1. tetragonal SrCuO2: AM05 volume 13.1 Å³ per atom